DFT results

At the DFT-HSE06 level, a (010) slab of ZnP$_{4}$O$_{11}$ [P$\bar{1}$] (terminated by O over O, 2 O, P, PO, P and O, from the bulk band edges) shows a valence band maximum below the vacuum level of 10.0 eV.
At the DFT-HSE06 level, a (100) slab of Bi$_{12}$SnO$_{20}$ [I23] (terminated by 2 O over 2 O and 4 Bi, from the bulk band edges) shows a valence band maximum below the vacuum level of 5.2 eV.
At the DFT-HSE06 level, a (110) slab of Mg$_{4}$P$_{6}$N$_{12}$Se [I$\bar{4}$3m] (terminated by half a layer of P over 2 N, from the bulk band edges) shows a valence band maximum below the vacuum level of 7.6 eV.
According to DFT-HSE06, a (110) slab of cubic La$_{2}$O$_{3}$ [Ia$\bar{3}$] (terminated by La$_{4}$O$_{6}$ over LaO$_{2}$, from the bulk band edges) has a valence band maximum below the vacuum level of 5.0 eV.
At the DFT-HSE06 level, a (010) slab of GaAl$_{3}$N$_{4}$ [Pmn2$_{1}$] (terminated by GaAlN$_{2}$ over Al$_{2}$N$_{2}$, from the bulk band edges) shows a valence band maximum below the vacuum level of 6.7 eV.
According to r2SCAN+U+rVV10, a (22$\bar{1}$) slab of vivianite (Fe$_{3}$(PO$_{4}$)$_{2}$·8H$_{2}$O) (terminated by 2 H (out of FePOH$_{2}$) over H, O$_{2}$H (out of O$_{3}$H$_{2}$), O (out of OH), H (out of OH), OH (out of O$_{3}$H$_{2}$), FePO (out of FePOH$_{2}$) and OH$_{2}$, from the bulk band edges) has a valence band maximum below the vacuum level of 4.6 eV.
According to DFT-HSE06, a (100) slab of Pb$_{4}$Zr$_{3}$TiO$_{12}$ [I4mm] (terminated by Zr$_{3}$TiO$_{8}$ over Pb$_{4}$O$_{4}$, from the bulk band edges) has a valence band maximum below the vacuum level of 6.0 eV.
At the r2SCAN+U level, a (001) slab of piemontite (Ca$_{2}$MnAl$_{2}$Si$_{3}$O$_{12}$(OH)) (terminated by Ca (out of CaO) over 2 O, 2 O (out of O$_{2}$H), SiO, Si, Mn, O, CaO, O, O, Si, 2 O, 2 Al, 2 O, Si, O, O, CaO, O, Mn, Si, SiO, O$_{2}$H, 2 O, O, CaO and 2 Al, from the bulk band edges) shows a valence band maximum below the vacuum level of 5.8 eV.